Computed values

| Compound | Space group | Case | Theory | Remark | Result | experiment |
|---|---|---|---|---|---|---|
| (100) Ti2WRe surface | Fm-3m, cubic | - | DFT-PBEsol | - | γ_surf 2.81 J m⁻² | - |
| CdZnTeSe | R3m | - | HSE06+D3 | - | calculated bandgap energy 1.72 eV | - |
| Cu3ScGa2O6 | P-3m1, trigonal | - | r²SCAN+U | - | calculated lowest direct bandgap 2.54 eV | - |
| W2Se7 | P3 | - | HSE06+D3 | - | calculated bandgap energy 1.72 eV | - |
| K2HfTe2Cl | P6_3/mmc, hexagonal | - | r²SCAN+rVV10 | - | light transmittance τv of a layer of thickness 200 nm under daylight illumination 2 %; quasi-static Q_LSPR (−ε1/ε2) at 555 nm 0.00; spectral reflectance at 555 nm 24 %; polarization-dependent reflectance difference (555 nm) 1 points | - |
| Tl2PdAs4Se6S2 | P-1, triclinic | - | r²SCAN+rVV10 | - | κL along the highest-κ direction at 300 K (r2SCAN, BTE) 0.67 W/(m K) | - |
| Ge7Si5 | P31m | - | hybrid DFT (HSE06) | - | total magnetic moment per atom 0.00 μB per atom | - |
| Mo2Al2GeSi | P4mm | - | DFT (r2SCAN) | the magnetic order is undecided | site magnetic moment (max.) 0.32 μB; Js 0.12 T; magnitude of the spin polarization at the Fermi level 15 %; energy advantage of parallel spin alignment over the best alternative arrangement 6.1 meV per magnetic atom | - |
| HfTaO3N | P2_1, monoclinic | - | r²SCANh | - | formation enthalpy -2.96 eV/atom | - |
| LaZnSb2 | P2_1/c, monoclinic | - | optB86b-vdW | - | total magnetic moment per atom 0.00 μB per atom | - |
| Na3GaV2O4 | R-3m, rhombohedral | - | DFT (r2SCAN) | - | site magnetic moment (max.) 1.50 μB; Js 0.00 T; magnitude of the spin polarization at the Fermi level 0.00 %; energy advantage of parallel spin alignment over the best alternative arrangement -41 meV per magnetic atom | - |
| RbSbF4 | Ama2 | (010) surface, another cut | DFT (r2SCAN) | - | γ_surf 0.16 J m⁻² | - |
| PdSiSe | Pca21 | temperature: 900, bands: hse06, carriers: holes, doping: 19 | AMSET without the carriers' screening of phonons (r²SCAN's bands fitted to HSE06's, with spin-orbit coupling) | - | relative contribution of polar optical phonons to hole scattering in the pure crystal at 900 K 76 %; intrinsic hole–polar-phonon scattering rate at 900 K 40.1 per ps; electrical conductivity σ computed with AMSET for 10¹⁹ cm⁻³ hole doping at 900 K 165 S/cm; AMSET thermopower at 900 K for 10¹⁹ cm⁻³ hole doping 104 uV/K | - |
| CuSbTe2 | Cmc2_1, orthorhombic | - | hybrid DFT (HSE06) | - | calculated lowest direct bandgap 0.92 eV | - |
| HgCd4Te5 | R3m, rhombohedral | - | r²SCAN+rVV10 | - | density ρ 6.18 g cm⁻³; energy above the convex hull of competing phases 2 meV per atom; crystal binding energy relative to isolated atoms 2.30 eV/atom | - |
| SrWON2 | Pc, monoclinic | - | r²SCANh | - | calculated bandgap energy 1.98 eV | - |
| Tm2TeS2 | Immm, orthorhombic | - | r²SCAN+rVV10 | - | G-modulus 29 GPa; Young modulus 74 GPa | - |
| NdBO3 | R-3c, rhombohedral | - | DFT (r2SCAN) | - | density ρ 5.07 g cm⁻³ | - |
| La2NdTe3 | P-62m, hexagonal | - | r²SCAN, for the best-conducting or the mean polarisation | - | photon energy at which the interband ε2 reaches 1 for the best-conducting or the mean polarization 0.97 eV; first plasmon energy Ep (best-conducting or mean polarisation) 0.55 eV | - |
| LiLuMo2O8 | I-4, tetragonal | - | hybrid DFT (HSE06) | - | calculated bandgap energy 4.62 eV | LiLuMo2O8 (scheelite-type, I41/a): band gap 3.58 eV |
| BeSiN2 | P-4m2, tetragonal | - | r²SCAN, from the elastic constants | - | polycrystalline longitudinal sound velocity 12.44 km s⁻¹; S-wave velocity VS of the polycrystalline aggregate 7.71 km s⁻¹; elastic Debye temperature 1236 K | - |
| Ir2Si3S | P2_1, monoclinic | - | HSEsol | - | calculated bandgap energy 0.12 eV | - |
| KNiGa4As2 | R-3m, rhombohedral | - | DFT-PBEsol | - | G-modulus 33 GPa; Young modulus 83 GPa | - |
| SnGeSe2 | P2_1/c, monoclinic | - | hybrid DFT (HSE06) | - | calculated bandgap energy 1.29 eV | - |